Simulation summary

CoPdNi₂ [#25], +2.4% biaxial strain parallel to (010) by PET-OMat-S (machine-learned potential) => strain energy per atom 12.49 meV per atom, mean in-plane stress (negative in compression) 6.598 GPa
Li₂NbBiO₆ [#146], +2.4% biaxial strain parallel to (0001) by MACE-MPA-0 (machine-learned potential) => strain energy per atom 6.779 meV per atom, mean in-plane stress (negative in compression) 3.481 GPa
TiAsCl [#156], +2% biaxial strain parallel to (0001) by r2SCAN+rVV10 => strain energy per atom 6.065 meV per atom, mean in-plane stress (negative in compression) 2.318 GPa
In₂GaAlAs₃P [#8], +2.4% biaxial strain parallel to (001) by PET-OMat-S (machine-learned potential) => strain energy per atom 9.354 meV per atom, mean in-plane stress (negative in compression) 2.374 GPa
Sn2Ge5Si [P3m1], +2.25% shear strain between [11-20] and [1-100] by SevenNet-l3i5 (machine-learned potential) => strain energy per atom 0.909 meV per atom, shear component of the stress tensor 0.497 GPa
Hf₂TiS₆, two-dimensional crystal, biaxial in-plane strain ε = +1.5% by GGA-PBEsol => strain energy per atom 4.334 meV per atom, average in-plane stress σ_2D (+ tensile, − compressive) 1.399 N/m
hexagonal LiO, -1.5% biaxial strain parallel to (0001) by r²SCAN => strain energy per atom 3.194 meV per atom, mean in-plane stress (negative in compression) -3.902 GPa
K₂Ag₂SeTe [#99], +1% biaxial strain parallel to (001) by GGA-PBEsol => strain energy per atom 0.480 meV per atom, mean in-plane stress (negative in compression) 0.429 GPa